Computed values

## Cd$_{2}$Zn$_{5}$S$_{7}$ (cadmium zinc sulfide) (R3m, #160)
HSE results
computed minimum direct energy gap: 2.642 eV

## Cs$_{2}$RbAsF$_{6}$ (Fm$\bar{3}$m, #225), +2.4% biaxial strain in the (110) plane
DD-r2SCANH results
computed minimum direct energy gap: 8.073 eV

## InAl$_{3}$PAs$_{3}$ (Pmm2, #25), -2.4% uniaxial strain along [001]
DD-RSH-CAM results
computed minimum direct energy gap: 1.989 eV

## K$_{2}$PdSe$_{2}$ (potassium palladium selenide) (Cmc2$_{1}$, #36)
HISS results
computed minimum direct energy gap: 2.846 eV